First-principles data

compound & symmetry & case & theory & remark & C11 [GPa] & C12 [GPa] & C13 [GPa] & C33 [GPa] & C44 [GPa] \\
\hline
Ni2PI & R-3m & - & MACE-MPA-0 (machine-learned potential) & doubtful: it relaxed to a cell whose proportions differ from the given one's by over 8% & 113.6 & 66.91 & 31.48 & 40.98 & -10.68 \\
tetragonal In3Mg & #123 & relaxed from P4/mmm & SevenNet-l3i5 (machine-learned potential) & - & 38.35 & 32.95 & 31.41 & 38.33 & -0.61 \\